Formula	System	Theory	Remark	Result
clean Mo(110) surface	reaction [C6H17N2Si]* + Mo(MeCp)(CO)2(NO) → [C6H17N2Si]Mo(MeCp)(CO)(NO)* + CO (Mo(MeCp)(CO)2(NO) = dicarbonyl(methylcyclopentadienyl)(nitrosyl)molybdenum) at a full inhibitor layer of bis(dimethylamino)dimethylsilane (bound by SiMe2(NMe2)2 → SiC6H17N2* + ½ H2; 2.0 per nm²), 1.54 nm² supercell, gas pressure 10 Pa	transition-state theory on rev-vdW-DF2//r2SCAN+rVV10	not checked against measurements; an unconfirmed saddle; the separated products may be too high; with estimated vibrations	log10 of the net rate per site in s⁻¹ at 150 °C, ignoring competing reactions -25.3; log10 of the net rate per site in s⁻¹ at 250 °C, ignoring competing reactions -21.4; log10 of the net rate per site in s⁻¹ at 350 °C, ignoring competing reactions -18.7
amorphous HfO2 with 6.7 OH per 100 Å² of surface	reaction O-H* + HfCp(NMe2)3 → O-Hf(C5H5)(NMe2)2* + HNMe2 (HfCp(NMe2)3 = (cyclopentadienyl)tris(dimethylamido)hafnium) at a full inhibitor layer of butanoic acid (bound by nPrCOOH + OH* → C4H7O2* + H2O; 5.0 per nm²), less one molecule per cell,, 1.19 nm² supercell, gas pressure 10 Pa	transition-state theory on optB88-vdW//r2SCAN+rVV10	not checked against measurements; a surface atom is drawn up, over an unknown barrier; an unconfirmed saddle; one patch of a glass that a learned potential made; with estimated vibrations	log10 of the net rate per site in s⁻¹ at 150 °C, ignoring competing reactions -12.4; log10 of the net rate per site in s⁻¹ at 250 °C, ignoring competing reactions -10.9; log10 of the net rate per site in s⁻¹ at 350 °C, ignoring competing reactions -9.9
β-Si3N4(0001) with 6.0 OH/nm² and 6.0 NH/nm²	reaction MoO2Br2 → MoO2Br2(HO)* (in which the surface's Si-O bond parts, with what it took from the surface in brackets), 1.50 nm² supercell, gas pressure 10 Pa	transition-state theory on HSE06-D3(BJ)//r2SCAN+rVV10	r2SCAN+rVV10 missed its lab check on sticking probabilities; the product can fall back, so it assumes a further step that takes 1 s; the slab has a lower form; with estimated vibrations	log10 of the net rate per site in s⁻¹ at 150 °C, ignoring competing reactions -8.8; log10 of the net rate per site in s⁻¹ at 250 °C, ignoring competing reactions -7.4; log10 of the net rate per site in s⁻¹ at 350 °C, ignoring competing reactions -8.0; log10 of the net rate per site in s⁻¹ at 450 °C, ignoring competing reactions -8.7
amorphous SiO2 with 4.1 OH per 100 Å² of surface	reaction O-H* + Hf(NMe2)4 → O-Hf(NMe2)3* + HNMe2 (Hf(NMe2)4 = tetrakis(dimethylamido)hafnium) at a full inhibitor layer of butyl(dimethylamino)dimethylsilane (bound by SiMe2(nBu)(NMe2) + H* → SiC6H15* + C2H7N; 2.1 per nm²), 1.45 nm² supercell, gas pressure 10 Pa	transition-state theory on rev-vdW-DF2//r2SCAN+rVV10	not checked against measurements; from a constrained structure, not a true saddle; one patch of a glass that a learned potential made; the slab has a lower form; the true top may be higher; with estimated vibrations	log10 of the net rate per site in s⁻¹ at 150 °C, ignoring competing reactions -12.1; log10 of the net rate per site in s⁻¹ at 250 °C, ignoring competing reactions -10.8; log10 of the net rate per site in s⁻¹ at 350 °C, ignoring competing reactions -9.9
bare Ru(0001)	reaction Hf(OtBu)4 → C16H35HfO4* + H* (by C-H scission; Hf(OtBu)4 = tetrakis(tert-butoxo)hafnium) at a full inhibitor layer of butanal (bound by butanal → C4H7O* + ½ H2; 3.8 per nm²), less one molecule per cell,, 1.57 nm² cell, gas at 10 Pa	transition-state theory on r2SCAN+rVV10	not checked against measurements; assumes that the H is carried off; with estimated vibrations	log10 of the net rate per site in s⁻¹ at 150 °C, ignoring competing reactions 0.0; log10 of the net rate per site in s⁻¹ at 250 °C, ignoring competing reactions -1.1; log10 of the net rate per site in s⁻¹ at 350 °C, ignoring competing reactions -1.8
OH-covered wurtzite CoO(0001) (5.7 bridging OH/nm²) as a model for the native oxide on Co	reaction Ru(EtCp)2 → C14H17Ru* + H* (by C-H scission, and then H2O leaves to the gas; Ru(EtCp)2 = bis(ethylcyclopentadienyl)ruthenium) at a full inhibitor layer of acetylacetone (enol) (bound by Hacac + OH* → C5H7O2* + H2O; 2.8 per nm²), 1.40 nm² supercell, gas pressure 10 Pa	transition-state theory on optB88-vdW//r2SCAN+rVV10	not checked against measurements; from a constrained structure, not a true saddle; other bonds change too; the highest top is that of the by-product's leaving; the true top may be higher; this method nearly closes the oxide's gap; with estimated vibrations	log10 of the net rate per site in s⁻¹ at 150 °C, ignoring competing reactions -25.8; log10 of the net rate per site in s⁻¹ at 250 °C, ignoring competing reactions -21.1; log10 of the net rate per site in s⁻¹ at 350 °C, ignoring competing reactions -17.9
unpassivated a-Al2O3 slab without adsorbates	reaction O-[C4H12NSi]* + HfCl4 → O-HfCl3* + [C4H12NSi]Cl* at a full inhibitor layer of (dimethylamino)trimethylsilane (bound by SiMe3(NMe2) → SiC4H12N* + CH3*; 0.9 per nm²), 1.11 nm² supercell, gas pressure 10 Pa	transition-state theory on rev-vdW-DF2//r2SCAN+rVV10	not checked against measurements; from a constrained structure, not a true saddle; one patch of a glass that a learned potential made; the product can fall back, so it assumes a further step that takes 1 s; with estimated vibrations	log10 of the net rate per site in s⁻¹ at 150 °C, ignoring competing reactions -15.6; log10 of the net rate per site in s⁻¹ at 250 °C, ignoring competing reactions -10.2; log10 of the net rate per site in s⁻¹ at 350 °C, ignoring competing reactions -7.7
clean Co(0001) surface	reaction Ru(EtCp)2 → Ru(EtCp)* + EtCp* (Ru(EtCp)2 = bis(ethylcyclopentadienyl)ruthenium) at a full inhibitor layer of acetylacetone (enol) (bound by Hacac → C5H7O2* + ½ H2; 2.7 per nm²), 1.47 nm² supercell, gas pressure 10 Pa	transition-state theory on rev-vdW-DF2//r2SCAN+rVV10	not checked against measurements; from a constrained structure, not a true saddle; the final products' energy is unknown; with estimated vibrations	log10 of the net rate per site in s⁻¹ at 150 °C, ignoring competing reactions -54.0; log10 of the net rate per site in s⁻¹ at 250 °C, ignoring competing reactions -43.9; log10 of the net rate per site in s⁻¹ at 350 °C, ignoring competing reactions -37.1